At the r2SCAN+rVV10 level, As2PoTe2 [C2/m] shows a formation energy of 0.02 eV/atom.